Sc₂OsRh(311) surface [Fm3̄m, #225]
functional: PBEsol
surface energy γ: 2.38 J/m2

Nb2B3 [Cmcm], (101) surface
functional: r2SCAN
surface energy γ: 2.71 J/m2